Calculated properties

[DFT-r2SCAN] rhombohedral KIO3 (remark: with a line 88% as strong at 288 cm⁻¹): strongest Raman line between 120 and 400 cm⁻¹ = 161 cm⁻¹
[DFT-r2SCAN] BeGa2S4 (I-4) (remark: with a line 86% as strong at 327 cm⁻¹): strongest Raman line between 120 and 400 cm⁻¹ = 244 cm⁻¹
[DFT-PBEsol] Zr2CaSrO6 (R3), window: 120 400 (remark: with a line 86% as strong at 232 cm⁻¹): strongest Raman line between 120 and 400 cm⁻¹ = 207 cm⁻¹
[DFT-r2SCAN] MoHg2O4 (C2/c) (remark: with a line 99% as strong at 157 cm⁻¹): strongest Raman line between 120 and 400 cm⁻¹ = 295 cm⁻¹
[DFT-PBEsol] matlockite (PbClF) (P4/nmm), window: 120 400: strongest Raman line between 120 and 400 cm⁻¹ = 159 cm⁻¹, scattering efficiency of the strongest Raman line between 120 and 400 cm⁻¹ = 246.1 10⁻⁹ per cm and steradian, scattering efficiency of all the Raman lines between 120 and 400 cm⁻¹, longitudinal ones aside = 529.2 10⁻⁹ per cm and steradian, share of the strongest Raman line between 120 and 400 cm⁻¹ in the spectrum's area = 40 %, highest vibration at Γ, without the longitudinal shift = 287 cm⁻¹
[DFT-r2SCAN] Mg4Nb2O9 (P-3c1), window: 120 400: strongest Raman line between 120 and 400 cm⁻¹ = 146 cm⁻¹, scattering efficiency of the strongest Raman line between 120 and 400 cm⁻¹ = 63.3 10⁻⁹ per cm and steradian, scattering efficiency of all the Raman lines between 120 and 400 cm⁻¹, longitudinal ones aside = 200.5 10⁻⁹ per cm and steradian, share of the strongest Raman line between 120 and 400 cm⁻¹ in the spectrum's area = 13 %, highest vibration at Γ, without the longitudinal shift = 807 cm⁻¹
[DFT-PBEsol] O3-ScNaO2, window: 120 400: strongest Raman line between 120 and 400 cm⁻¹ = 382 cm⁻¹, scattering efficiency of the strongest Raman line between 120 and 400 cm⁻¹ = 166.9 10⁻⁹ per cm and steradian, scattering efficiency of all the Raman lines between 120 and 400 cm⁻¹, longitudinal ones aside = 166.9 10⁻⁹ per cm and steradian, share of the strongest Raman line between 120 and 400 cm⁻¹ in the spectrum's area = 81 %, highest vibration at Γ, without the longitudinal shift = 528 cm⁻¹
[DFT-PBEsol] LuLiCs2Br6 (P-3m1), window: 120 400: strongest Raman line between 120 and 400 cm⁻¹ = 170 cm⁻¹, scattering efficiency of the strongest Raman line between 120 and 400 cm⁻¹ = 115.1 10⁻⁹ per cm and steradian, scattering efficiency of all the Raman lines between 120 and 400 cm⁻¹, longitudinal ones aside = 130.5 10⁻⁹ per cm and steradian, share of the strongest Raman line between 120 and 400 cm⁻¹ in the spectrum's area = 29 %, highest vibration at Γ, without the longitudinal shift = 325 cm⁻¹
[r2SCAN+rVV10] Sn3P4O12F6 (P-1), window: 120 400: strongest Raman line between 120 and 400 cm⁻¹ = 223 cm⁻¹, scattering efficiency of the strongest Raman line between 120 and 400 cm⁻¹ = 66.1 10⁻⁹ per cm and steradian, scattering efficiency of all the Raman lines between 120 and 400 cm⁻¹, longitudinal ones aside = 171.9 10⁻⁹ per cm and steradian, share of the strongest Raman line between 120 and 400 cm⁻¹ in the spectrum's area = 17 %, highest vibration at Γ, without the longitudinal shift = 1173 cm⁻¹
[r2SCAN+rVV10] NaIO2F2 (P2/c) (remark: with a line 80% as strong at 298 cm⁻¹): strongest Raman line between 120 and 400 cm⁻¹ = 150 cm⁻¹
[DFT-r2SCAN] PbSnBF7 (P1), window: 120 400: strongest Raman line between 120 and 400 cm⁻¹ = 278 cm⁻¹, scattering efficiency of the strongest Raman line between 120 and 400 cm⁻¹ = 10.9 10⁻⁹ per cm and steradian, scattering efficiency of all the Raman lines between 120 and 400 cm⁻¹, longitudinal ones aside = 66.1 10⁻⁹ per cm and steradian, share of the strongest Raman line between 120 and 400 cm⁻¹ in the spectrum's area = 8 %, highest vibration at Γ, without the longitudinal shift = 1113 cm⁻¹
[DFT-PBEsol] Ba4SnS4F4 (I-42m), window: 120 400: strongest Raman line between 120 and 400 cm⁻¹ = 330 cm⁻¹, scattering efficiency of the strongest Raman line between 120 and 400 cm⁻¹ = 452.7 10⁻⁹ per cm and steradian, scattering efficiency of all the Raman lines between 120 and 400 cm⁻¹, longitudinal ones aside = 1148.6 10⁻⁹ per cm and steradian, share of the strongest Raman line between 120 and 400 cm⁻¹ in the spectrum's area = 36 %, highest vibration at Γ, without the longitudinal shift = 354 cm⁻¹
[DFT-PBEsol] LiBa4Ta3O12 (R3m), window: 120 400: strongest Raman line between 120 and 400 cm⁻¹ = 259 cm⁻¹, scattering efficiency of the strongest Raman line between 120 and 400 cm⁻¹ = 156.5 10⁻⁹ per cm and steradian, scattering efficiency of all the Raman lines between 120 and 400 cm⁻¹, longitudinal ones aside = 398.3 10⁻⁹ per cm and steradian, share of the strongest Raman line between 120 and 400 cm⁻¹ in the spectrum's area = 7 %, highest vibration at Γ, without the longitudinal shift = 813 cm⁻¹
[DFT-PBEsol] AcIF2 (R-3m), window: 120 400: strongest Raman line between 120 and 400 cm⁻¹ = 135 cm⁻¹, scattering efficiency of the strongest Raman line between 120 and 400 cm⁻¹ = 159.4 10⁻⁹ per cm and steradian, scattering efficiency of all the Raman lines between 120 and 400 cm⁻¹, longitudinal ones aside = 226.1 10⁻⁹ per cm and steradian, share of the strongest Raman line between 120 and 400 cm⁻¹ in the area of all above 50 cm⁻¹, longitudinal ones aside = 34 %, highest vibration at Γ, without the longitudinal shift = 328 cm⁻¹
[DFT-r2SCAN] BaCN2 (I4/mcm) (remark: with a line 84% as strong at 226 cm⁻¹): strongest Raman line between 120 and 400 cm⁻¹ = 172 cm⁻¹
[DFT-r2SCAN] Ga2SrHBr5 (P2_12_12_1), window: 120 400: strongest Raman line between 120 and 400 cm⁻¹ = 171 cm⁻¹, scattering efficiency of the strongest Raman line between 120 and 400 cm⁻¹ = 291.9 10⁻⁹ per cm and steradian, scattering efficiency of all the Raman lines between 120 and 400 cm⁻¹, longitudinal ones aside = 479.0 10⁻⁹ per cm and steradian, share of the strongest Raman line between 120 and 400 cm⁻¹ in the spectrum's area = 28 %, highest vibration at Γ, without the longitudinal shift = 1962 cm⁻¹
[DFT-r2SCAN] K2HgP2O7 (C2/c), window: 120 400: strongest Raman line between 120 and 400 cm⁻¹ = 258 cm⁻¹, scattering efficiency of the strongest Raman line between 120 and 400 cm⁻¹ = 128.2 10⁻⁹ per cm and steradian, scattering efficiency of all the Raman lines between 120 and 400 cm⁻¹, longitudinal ones aside = 176.1 10⁻⁹ per cm and steradian, share of the strongest Raman line between 120 and 400 cm⁻¹ in the spectrum's area = 27 %, highest vibration at Γ, without the longitudinal shift = 1157 cm⁻¹
[DFT-r2SCAN] MgAs2O4 (P4_2/mbc), window: 120 400: strongest Raman line between 120 and 400 cm⁻¹ = 349 cm⁻¹, scattering efficiency of the strongest Raman line between 120 and 400 cm⁻¹ = 152.5 10⁻⁹ per cm and steradian, scattering efficiency of all the Raman lines between 120 and 400 cm⁻¹, longitudinal ones aside = 383.9 10⁻⁹ per cm and steradian, share of the strongest Raman line between 120 and 400 cm⁻¹ in the spectrum's area = 22 %, highest vibration at Γ, without the longitudinal shift = 854 cm⁻¹